According to r²SCAN, tetragonal Ga2Ir4CsSi2 (P4/mmm) has a shear modulus of elasticity of 50 GPa and a Young's modulus E of 120 GPa.
According to r2SCAN+U, orthorhombic V3Zn4Mg24CuO32 (Immm) has a shear modulus of elasticity of 114 GPa and a Young's modulus E of 279 GPa.
According to r²SCAN, rhombohedral Ga3Ni3Ge2 (R3m) has a shear modulus of elasticity of 61 GPa and a Young's modulus E of 158 GPa.
According to r²SCAN, orthorhombic ZrPdO4 (Cmmm) has a shear modulus of elasticity of 86 GPa and a Young's modulus E of 229 GPa.
At the r²SCAN level, monoclinic TaZr5C6 (C2/c) shows a shear modulus of elasticity of 190 GPa and a Young's modulus E of 454 GPa.
At the r²SCAN level, Ag3Zn2TaO6 (C2/m) shows a shear modulus of elasticity of 32 GPa and a Young's modulus E of 88 GPa.
According to r²SCAN, NiTa24S49 (Cm) has a shear modulus of elasticity of 23 GPa and a Young's modulus E of 58 GPa.
According to r2SCAN+rVV10, N3S4O2F (P21/c) has a shear modulus of elasticity of 9 GPa and a Young's modulus E of 22 GPa.